compound; symmetry; case; method; remark; result
O vacancy in the vicinity of the a-InGa3Zn2O8/a-Al2O3 interface; -; interface 1, depth 4.9 Å into a-InGa3Zn2O8, CN(Ga) = 1, CN(In) = 1, CN(Zn) = 1; DFT-r2SCAN; "one site in one model; a lower structure may be missing; the same calculation in HSE06 missed its lab check"; effective correlation energy U (charge +1) 0.06 eV
amorphous WO3 with an OH density of 4.1 nm⁻², as a model of native W oxide; -; "reaction [C2H3O2]* + Hf(NMe2)4 → NMe2* + [C2H3O2]Hf(NMe2)3 (Hf(NMe2)4 = tetrakis(dimethylamido)hafnium) at a full inhibitor layer of acetic acid (bound by AcOH + OH* → C2H3O2* + H2O; 3.4 per nm²), less one molecule per cell,, cell footprint 1.46 nm²"; rev-vdW-DF2//r²SCAN+rVV10; "not checked against measurements; may be too low, as electrons probably enter the slab's coarsely sampled conduction band; one patch of a glass that a learned potential made"; "reaction energy (from the separated reactants to the adsorbed products) -1.46 eV; reaction energy (from the separated reactants to the separated products) -1.07 eV"
tungstenite (tungsten(IV) sulfide); P6_3/mmc; aluminum-on-tungsten substitution; r²SCAN+rVV10; the spin is unsure; "unpaired electrons (charge -2) 1; unpaired electrons (charge -3) 0.0; local moment on the Al atom (charge -2, in its PAW sphere) 0.00 μB"
Ta(NH3)I2 on N-terminated ε-TaN(10-11); -; -; r²SCAN+rVV10//rev-vdW-DF2; "the same calculation in rev-vdW-DF2 missed its lab check; some starts fell apart, so it may be short-lived"; formation energy (against Ta(s), HI(g), NH3(g) and H2(g)) -5.72 eV
isolated system of one neutral magnesium atom and one neutral technetium atom; -; head-on impact, CM-frame energies, lowest electronic state obtained; scalar-relativistic PBE0; not checked against measurements; "distance of closest approach (at 1000 eV) 0.502 Å; distance of closest approach (at 3000 eV) 0.332 Å"
loss of F from Al(CH3CH(CH2)CH3)F* to form Al(CH3CH(CH2)CH3)* and F* on the mixed Al/Rh termination of RhAl(110); -; -; harmonic transition-state theory on rev-vdW-DF2; this method missed its lab check on barriers; "log10 of the forward rate constant in s⁻¹ (200 °C) 5.0; log10 of the forward rate constant in s⁻¹ (300 °C) 6.5; log10 of the forward rate constant in s⁻¹ (400 °C) 7.5; log10 of the backward rate constant in s⁻¹ (300 °C, per site at unit coverages) 11.6"
amorphous InGaZnO4 of low density (5.53 g/cm³); -; Zn atom (bonded to 4 O at 1.94 to 2.07 Å), defect-free, quenched sample 6; r²SCAN with semicore states; "such values missed their lab check; a learned potential made the glass"; quadrupole coupling C_Q of ⁶⁷Zn -23.0 MHz
SiH2 adsorbed on H-terminated Si(111), with one H on each top Si atom; -; coverage 0.87 per nm², reacted: SiH3 (with H from the surface, on Si); RPBE-D3//r²SCAN+rVV10; not checked against measurements; reactive adsorption energy from the gas (negative if exothermic) -2.74 eV
gas-phase dissociative ionization e⁻ + FeCpCl(CO) → FeCp(CO) + Cl⁺ + 2 e⁻; -; -; r²SCAN-D4//ωB97X-D3(BJ); "not checked against measurements; a ground state's spin is unsure"; thermochemical threshold energy at 0 K 16.51 eV
single Zn adatom on unpassivated Ti-terminated TiN(111); -; -; RPBE; "the same calculation in r2SCAN+rVV10 missed its lab check on barriers; the slab's magnetism may be an artefact"; hopping diffusion barrier in the easiest direction 0.111 eV
gas-phase reaction HfEt4 + H2O → HfEt3(OH) + C2H6; -; -; r²SCAN-D4//PBE0-D3(BJ); "not checked against measurements; the reactants first form a complex; the barrier from the reactants' complex may be much higher"; activation enthalpy at 298 K (one step, from separated reactants) -29.5 kJ/mol
lutetium-doped HfO2 in the polar Pca2_1 phase, Lu on 12.5% of cation sites with compensating V_O on 3.12% of O sites; -; σ = 0, one Hf28Lu4O62 SQS supercell, coherent polarization reversal with polar/spacer layer exchange; DFT (LDA); not checked against measurements; "switching barrier 47.3 meV per formula unit; energy of the reversed state relative to the start, with the dopants left in place 39.5 meV per formula unit; spontaneous polarization (half the charge switched along c) 44.8 μC/cm²"
B adlayer on the Ru(10-11) surface; -; 0.93 nm² of surface per periodic cell; rev-vdW-DF2; -; "work function (11.9 per nm²) 5.04 eV; mean Bader charge per adsorbate (11.9 per nm²) -0.03 e; work function (15.1 per nm²) 5.02 eV; mean Bader charge per adsorbate (15.1 per nm²) -0.03 e; work function (17.3 per nm²) 5.21 eV; mean Bader charge per adsorbate (17.3 per nm²) -0.05 e"
bimolecular gas-phase exchange GeCl4 + Si2H6 → GeHCl3 + SiH3SiH2Cl; -; -; transition-state theory with Eckart tunneling on PW6B95-D3(BJ)//ωB97X-D3(BJ); not checked against measurements; "log10 of the rate constant in cm³ molecule⁻¹ s⁻¹ (100 °C, high-pressure limit) -36.1; log10 of the rate constant in cm³ molecule⁻¹ s⁻¹ (200 °C, high-pressure limit) -31.3; log10 of the rate constant in cm³ molecule⁻¹ s⁻¹ (300 °C, high-pressure limit) -28.2; log10 of the rate constant in cm³ molecule⁻¹ s⁻¹ (400 °C, high-pressure limit) -26.0"
BF2 on W(110); -; -; RPBE//rev-vdW-DF2; the same calculation in rev-vdW-DF2 missed its lab check; formation energy (against HF(g), BH3(g) and H2(g)) -2.78 eV
Si2H6_ads → 2 SiH3_ads on PtSi(011) (Si-term., b < a < c); -; -; RPBE//rev-vdW-DF2; -; energy of the transition state relative to the gas-phase reactant 0.95 eV